When tetragonal ordered BeS0.5Se0.5 (P-4m2) (+2% (100) biaxial strain, out-of-plane dimension fixed) is calculated with vdW-DF3-opt2, the energy relative to the unstrained cell is 7.499 meV/atom and the mean in-plane stress, positive in tension is 4.000 GPa.
When MgV2O6 (C2/m) (-2.4% biaxial strain in the (010) plane, other dimensions held) is calculated with DFT-PBEsol, the energy relative to the unstrained cell is 4.969 meV/atom and the mean in-plane stress, positive in tension is -2.520 GPa.
When tetragonal Co4PtAl5 (P4/mmm) (under +3.38% shear between [110] and [001]) is calculated with MACE-MPA-0 (machine-learned potential), the energy relative to the unstrained cell is 5.114 meV/atom and the shear stress is 3.990 GPa.
We ran DFT-PBEsol on monoclinic Ga2AlB3N2P4 (Cm) (+1.5% equibiaxial strain in (001)) and found that its energy relative to the unstrained cell is 4.954 meV/atom and its mean in-plane stress, positive in tension is 3.971 GPa.
When orthorhombic ordered In0.5Al0.5P0.5Sb0.5 (Pmm2) (-3% equibiaxial strain in (001)) is calculated with DFT-PBEsol, the energy relative to the unstrained cell is 14.16 meV/atom and the mean in-plane stress, positive in tension is -2.830 GPa.
We ran PET-OMAD-S (machine-learned potential) on rhombohedral AuSn2Sb (R-3m) (+3% (0001) biaxial strain, out-of-plane dimension fixed) and found that its energy relative to the unstrained cell is 17.43 meV/atom and its mean in-plane stress, positive in tension is 3.441 GPa.
When Zn2STe (P3m1) (+2.4% biaxial strain in the (11-20) plane, other dimensions held) is calculated with Stillinger-Weber (force field), the energy relative to the unstrained cell is 16.52 meV/atom and the mean in-plane stress, positive in tension is 4.199 GPa.
When rhombohedral FrBiBr6 (R-3) (+1.5% equibiaxial strain in (11-20)) is calculated with mBEEF, the energy relative to the unstrained cell is 0.450 meV/atom and the mean in-plane stress, positive in tension is 0.224 GPa.
We ran PET-OMat-S+D3(BJ) (machine-learned potential) on tetragonal ordered CaS0.5Se0.5 (P4/mmm) (-1.5% equibiaxial strain in (001)) and found that its energy relative to the unstrained cell is 5.020 meV/atom and its mean in-plane stress, positive in tension is -2.352 GPa.
We ran SOGGA on tetragonal In2SnS (I-42d) (+1.5% equibiaxial strain in (001)) and found that its energy relative to the unstrained cell is 1.843 meV/atom and its mean in-plane stress, positive in tension is 0.662 GPa.
We ran Stillinger-Weber (force field) on wurtzite CdTe (P63mc) (-0.75% biaxial strain in the (11-20) plane) and found that its energy relative to the unstrained cell is 0.680 meV/atom and its mean in-plane stress, positive in tension is -0.416 GPa.
When cubic VFeSb (ε = +1.5% along [001], all other strain components zero) is calculated with WC, the energy relative to the unstrained cell is 2.984 meV/atom and the uniaxial stress, positive in tension is 4.332 GPa.
We ran BEEF-vdW on monoclinic MgZnPbSnS4 (P2/m) (+2.4% strain applied along the [010] axis) and found that its energy relative to the unstrained cell is 1.846 meV/atom and its uniaxial stress, positive in tension is 1.137 GPa.
When sphalerite-type CdSe (+1% equibiaxial strain in (110)) is calculated with DFT (LDA), the energy relative to the unstrained cell is 1.301 meV/atom and the mean in-plane stress, positive in tension is 0.851 GPa.
When rhombohedral ordered In0.5Al0.5As0.75Sb0.25 (R3m) (+3% strain applied along the [1-100] axis) is calculated with rev-vdW-DF2, the energy relative to the unstrained cell is 4.841 meV/atom and the uniaxial stress, positive in tension is 2.004 GPa.
When monoclinic ordered Cs0.5K0.5HS (Pm) (+2% (100) biaxial strain, out-of-plane dimension fixed) is calculated with optB88-vdW, the energy relative to the unstrained cell is 2.610 meV/atom and the mean in-plane stress, positive in tension is 0.737 GPa.
When TlSe-type In0.5Ga0.5Te (+1% equibiaxial strain in (110)) is calculated with DFT (r2SCAN), the energy relative to the unstrained cell is 1.072 meV/atom and the mean in-plane stress, positive in tension is 0.548 GPa.
When Cs2WO2S2 (C2/c) (-2.25% biaxial strain in the (001) plane, other dimensions held) is calculated with DFT (r2SCAN), the energy relative to the unstrained cell is 4.129 meV/atom and the mean in-plane stress, positive in tension is -1.080 GPa.
When rhombohedral ordered Cd0.2Zn0.8Se0.2Te0.8 (R3m) (+1.2% equibiaxial strain in (10-10)) is calculated with DFT (r2SCAN), the energy relative to the unstrained cell is 2.277 meV/atom and the mean in-plane stress, positive in tension is 1.050 GPa.
When In4GaAsSb4 (Imm2) (-1.2% biaxial strain in the (001) plane) is calculated with DFT (r2SCAN), the energy relative to the unstrained cell is 2.101 meV/atom and the mean in-plane stress, positive in tension is -0.870 GPa.
When cubic Hf4N (Pm-3m) (-1.5% strain applied along the [001] axis) is calculated with PET-OMat-S (machine-learned potential), the energy relative to the unstrained cell is 2.065 meV/atom and the uniaxial stress, positive in tension is -2.464 GPa.
When tetragonal CaAuZn2Si (I4mm) (-2.4% strain applied along the [100] axis) is calculated with PET-OMAD-S (machine-learned potential), the energy relative to the unstrained cell is 2.651 meV/atom and the uniaxial stress, positive in tension is -1.959 GPa.
We ran SevenNet-l3i5 (machine-learned potential) on rhombohedral MgCaO2 (R-3m) (-2.4% equibiaxial strain in (0001)) and found that its energy relative to the unstrained cell is 11.13 meV/atom and its mean in-plane stress, positive in tension is -6.525 GPa.
We ran SevenNet-l3i5 (machine-learned potential) on rhombohedral KZn2BO3Cl2 (R32) (+1.5% equibiaxial strain in (0001)) and found that its energy relative to the unstrained cell is 2.908 meV/atom and its mean in-plane stress, positive in tension is 1.448 GPa.
We ran DFT-PBEsol on tetragonal Sr2AlNbO6 (I4/m) (ε = +2.4% along [110], all other strain components zero) and found that its energy relative to the unstrained cell is 5.918 meV/atom and its uniaxial stress, positive in tension is 6.482 GPa.
We ran r2SCAN+D3(BJ) on CuC2N3 (Cmcm) (+1% biaxial strain in the (001) plane) and found that its energy relative to the unstrained cell is 0.247 meV/atom and its mean in-plane stress, positive in tension is 0.300 GPa.
We ran rev-vdW-DF2 on orthorhombic Pb4SnS3Se2 (Imm2) (-1% equibiaxial strain in (100)) and found that its energy relative to the unstrained cell is 1.690 meV/atom and its mean in-plane stress, positive in tension is -0.983 GPa.
We ran hybrid DFT (HSE06) on triclinic AlGaNP (P1) (+1.5% strain applied along the [100] axis) and found that its energy relative to the unstrained cell is 1.775 meV/atom and its uniaxial stress, positive in tension is 2.525 GPa.
We ran DFT-PBEsol on tetragonal Rb2TiCl4Br2 (I4/mmm) (+2.4% (001) biaxial strain, out-of-plane dimension fixed) and found that its energy relative to the unstrained cell is 2.757 meV/atom and its mean in-plane stress, positive in tension is 0.605 GPa.
When rhombohedral ordered Cd0.2Hg0.8Se0.2Te0.8 (R3m) (+4.5% (11-20) biaxial strain, out-of-plane dimension fixed) is calculated with DFT (r2SCAN), the energy relative to the unstrained cell is 36.13 meV/atom and the mean in-plane stress, positive in tension is 3.329 GPa.
When tetragonal Ag2ZnPbS4 (I-4) (-1.5% (001) biaxial strain, out-of-plane dimension fixed) is calculated with DFT-PBEsol, the energy relative to the unstrained cell is 4.547 meV/atom and the mean in-plane stress, positive in tension is -2.187 GPa.
We ran PET-OMAD-S (machine-learned potential) on cubic Pt (Fm-3m) (-0.5% equibiaxial strain in (110)) and found that its energy relative to the unstrained cell is 0.450 meV/atom and its mean in-plane stress, positive in tension is -0.944 GPa.